- GeSc$_{2}$Te$_{4}$, sheet, uniaxial strain ε$_{xx}$ = +2.4%, x ∥ shortest lattice vector: SCAN E$_{vac}$ − E$_{VBM}$ 5.5 eV
- WMoS4, sheet, on the lattice of WMoSe4: PBEsol E$_{vac}$ − E$_{VBM}$ 5.7 eV